PBE predicts that Ta5Cu3Si4 (Cm) has a net magnetization of 0.00 μB per atom.

r2SCAN predicts that LiOsO3 (R-3c) has a net magnetization of 0.00 μB per atom.

r²SCANh predicts that CuNiO(SO4) (C2/c) has a net magnetization of 0.00 μB per atom.

r2SCAN predicts that Li2Ni3F12 (Cmm2) has a net magnetization of 0.00 μB per atom.

r2SCAN gives Ba2Zn3 (Fdd2) a net magnetization of 0.00 μB per atom.

PBE predicts that Nb2SiTe4 (Pbam) has a net magnetization of 0.00 μB per atom.

r2SCAN predicts that SrPd2AuZn2 (Imma) has a net magnetization of 0.00 μB per atom.

PBE gives SrPtSn3 (I4mm) a net magnetization of 0.00 μB per atom.

r²SCAN+rVV10 predicts that Cs2BeCrCl6 (P-1) has a net magnetization of 0.00 μB per atom.

r²SCAN+U gives CdFe2CrO6 (P1) a net magnetization of 0.20 μB per atom.

r2SCAN predicts that LiGdAu2P2 (P-3m1) (remark: the magnetic order is undecided) has a net magnetization of 1.17 μB per atom.

r2SCAN gives Zr5Si3B (P63/mcm) a net magnetization of 0.00 μB per atom.

HSEsol predicts that Ba3GeCl2 (Pnma) has a net magnetization of 0.00 μB per atom.

r²SCAN+U gives K2Ni3F9 (P-3m1) a net magnetization of 0.36 μB per atom.

r2SCAN gives Ta4O7Cl5 (Pmmm) a net magnetization of 0.00 μB per atom.

r²SCAN+U+rVV10 predicts that Rb3Fe2Br2Cl7 (Cm) has a net magnetization of 0.00 μB per atom.

r2SCAN predicts that GdCu4Ag (F-43m) (remark: the magnetic order is undecided) has a net magnetization of 0.00 μB per atom.

r²SCAN+D4 predicts that AsCl6 (C2/m) has a net magnetization of 0.00 μB per atom.

r²SCAN+U predicts that Rb2PbCl6 (rubidium hexachloroplumbate) (Fm-3m) has a net magnetization of 0.00 μB per atom.

r²SCAN+rVV10 predicts that AlOI (aluminium oxyiodide) (Pca21) has a net magnetization of 0.00 μB per atom.

r2SCAN predicts that alpha-copper(I) tetrachloroaluminate has a net magnetization of 0.00 μB per atom.

r²SCAN+rVV10 gives CuNi2Cl6 (C2/m) a net magnetization of 0.00 μB per atom.

r2SCAN gives V3Re5B4 (Pm) a net magnetization of 0.00 μB per atom.

rev-vdW-DF2 gives SbSeI (antimony selenoiodide) (R-3m) a net magnetization of 0.00 μB per atom.